| compound | symmetry | case | experiment | method | remark | result |
|---|---|---|---|---|---|---|
| Mg2Si (magnesium silicide) | Fm-3m | - | band gap 0.79 eV | HSE06 | - | calculated band gap 0.59 eV |
| ordered Hf0.75Zr0.25O2 | Amm2 | under uniaxial strain of +1.6% in the [100] direction, other dimensions fixed | - | PBE | doubtful | hole mass (harmonic mean over directions) 1.676 m_e |